Within hybrid DFT (HSE06), In2Se2Te3 (Cmc21, No. 36) is found to have a theoretical band gap of 1.22 eV.

Within r2SCAN+rVV10, CuORb (I4/mmm, No. 139) is found to have a theoretical band gap of 1.48 eV.